Calculated properties

[RPBE//rev-vdW-DF2] conversion of adsorbed Ti(CH3)Cl3 and adsorbed AlH3 into adsorbed Ti(CH3)Cl2 and adsorbed AlH3Cl on Al-terminated Al3Ti(110): E_act vs. separately adsorbed reactants = 0.81 eV